We ran ωB97M-V/SMD//B3LYP-D4 with no outer waters on [Mn(NH3)6]²⁺ in aqueous solution (octahedrally coordinated, sextet spin state) and found that its HOMO energy is -8.356 eV, its LUMO energy (may be a diffuse state) is 0.664 eV, its continuum solvation energy is -755.4 kJ/mol and its dipole moment (about the center of mass) is 0.03 D.
We ran ωB97M-V/SMD//B3LYP-D4 with no outer waters on aqueous-phase [Hg(C2H3N3)(OH)(H2O)]+ (T-shaped, singlet, ligand bound by 1 ring N, protonated at ring N; ligand, in any protonation state: 1,2,4-triazole) and found that its HOMO energy is -10.963 eV, its LUMO energy (may be a diffuse state) is 0.340 eV, its continuum solvation energy is -320.7 kJ/mol and its dipole moment (about the center of mass) is 9.95 D.